When a Ti2MnFe3(10-10) slab (P63/mmc) is calculated with r2SCAN, the E_vac − EF is 4.03 eV.